First-principles data

amorphous SiO2, one CH4 molecule, at one cell's lowest site, centred 3.24 Å from the nearest atom of the undisturbed glass, closest contact H to O 2.65 Å / r2SCAN on r2SCAN+rVV10 geometries (remark: not checked against measurements; a learned potential made the glass) / dissolution energy (referenced to the free gas, negative if favorable): -0.08 eV